Computed values

Crystal & Case & Theory & Remark & Result \\
\hline
shorted Hf0.5Zr0.5O2-based FeCAP (Pca21 phase, (111) orientation) with Pt(111) electrodes & 6 cation planes thick, ordered alloy, fcc Pt strained to fit the film, abrupt single-domain model, polarization counted from cubic fluorite, polarized from bottom to top, with one O vacancy just above cation plane 5 from the bottom (by its place in the cubic fluorite), on a site that is fourfold in the bulk, one per 45 Å², neutral cell & PBEsol on r²SCAN+rVV10 geometries & not checked against measurements; an electrode reconstructed & vacancy creation energy referred to O2 at 0 K, with no correction 5.12 eV \\
(0001)-oriented wurtzite Al0.67Sc0.33N between shorted (110)-oriented molybdenum electrodes & 8 cation planes thick, ordered alloy with zigzag chains of the rarer cation, bcc Mo strained to fit the film, abrupt single-domain model, polarized from bottom to top, with one N vacancy in the layer of cation plane 7 from the bottom, one per 83 Å², neutral cell & LDA on r²SCAN+rVV10 geometries & not checked against measurements; includes a slide or shear of the stack & vacancy creation energy referred to N2 at 0 K, with no correction 4.39 eV \\
a shorted capacitor of polar (Pca21) Hf0.5Zr0.5O2 (001) between Ti-ended TiN(111) electrodes & 8 cation planes thick, ordered alloy, rock-salt TiN strained to fit the film, abrupt single-domain model, polarization counted from cubic fluorite, polarized from bottom to top, with one O vacancy between cation planes 5 and 6 from the bottom, on a site that is threefold in the bulk, one per 79 Å², neutral cell & RPBE on r²SCAN+rVV10 geometries & not checked against measurements; the film became distorted at an interface & vacancy creation energy referred to O2 at 0 K, with no correction 5.70 eV \\